Simulation summary

| Crystal | Space group | System | Theory | Remark | Result | lab value |
|---|---|---|---|---|---|---|
| W3Se5Te | Cm | - | HSE06+D3 | - | calculated band gap Eg 1.47 eV | - |
| ScIn3S6 | P21/m | (010) surface, 3.8 Å film | HISS | - | calculated band gap Eg 3.06 eV | - |
| BaCu2S2 | I4/mmm | - | GGA-PBEsol | doubtful | calculated largest Eg near the Fermi energy 0.378 eV | BaCu2S2 (α, Pnma): band gap = 2.3 eV |
| AuCu2In4 | C2/m | (100) surface, 7.1 Å film | GGA-PBEsol | - | N(E) within ~0.2 eV of EF 0.346 states/eV per atom | - |
| HfZr5Cu10 | I4/mmm | - | r²SCAN | - | V/N 15.7 Å^3/atom | - |
| Sb3Te2Se2 | C2/m | (110) surface, 12.2 Å film | GGA-PBEsol | - | N(E) within ~0.2 eV of EF 0.309 states/eV per atom | - |
| Hf2NiP | P2_1/m | (010) surface plane, film thickness 7.1 Å | GGA-PBEsol | - | N(E) within ~0.2 eV of EF 0.817 states/eV per atom | - |
| ordered Hg0.25Zn0.75S | R3m | neutral vacancy on the Zn sublattice (V_Zn) (site 6 of 6), simulation box of 48 atoms | LDA | doubtful | total spin magnetic moment of the cell 0.090 Bohr magnetons | - |
| La2Bi2O4TeSe | Pm | - | SevenNet-0 (machine-learned potential) | - | bulk modulus K 58 GPa | - |
| Rb2Ga2Se3S | P1 | - | GGA-PBEsol | - | me* 0.26 m₀ | - |
| Nb4Mo | - | (110) film, about 10 Å thick ({310} on the underlying cubic axes), with W for the outermost Nb | HSEsol | - | N(E) within ~0.2 eV of EF 0.788 states/eV per atom | - |
| CsScHgF6 | P312 | neutral Cs interstitial (Cs_i), simulation box of 27 atoms | GW (G₀W₀@r2SCAN) | doubtful | calculated largest Eg near the Fermi energy 2.918 eV | - |